1. alpha-GaN, As on the N site (AsN), q = +1, spin S = 1/2: HSE06 hybrid DFT (remark: rough, as its electronic state depends on the k-points) distance from As to Ga (the nearest Ga) 2.28 Å, stretching force constant between As and Ga (the nearest Ga) 11.7 eV/Å², distance from As to Ga (the 2nd nearest Ga) 2.28 Å, stretching force constant between As and Ga (the 2nd nearest Ga) 10.6 eV/Å², distance from As to Ga (the 3rd to 4th nearest Ga) 2.29 Å, stretching force constant between As and Ga (the 3rd to 4th nearest Ga) 8.6 eV/Å²